First-principles data

Crystal & System & Method & log₁₀ of the forward rate constant kf (s⁻¹) at 200 °C & log₁₀ of the forward rate constant kf (s⁻¹) at 300 °C & log₁₀ of the forward rate constant kf (s⁻¹) at 400 °C & Base-10 logarithm of the reverse reaction rate constant in s⁻¹ at 300 °C \\
\hline
C6* chain formation from the C6* ring on rhodium (211) & chain-C6: a chain of bare carbon atoms, ring-C6: a ring of bare carbon atoms & harmonic transition-state theory on RPBE//rev-vdW-DF2 & 6.5 & 7.7 & 8.6 & -3.8 \\